Computed values

1. CoNi3Cu4 (space group R3m): r2SCAN+rVV10 (remark: doubtful: it includes the strain energy of another functional's geometry) formation energy 0.05 eV/atom